Formula  Symmetry  System  Theory  Mean strain normal to the load axis [%]
Mg2SiO4  P-3m1  uniaxially strained by -2.25% along [1-100]  r2SCAN  0.593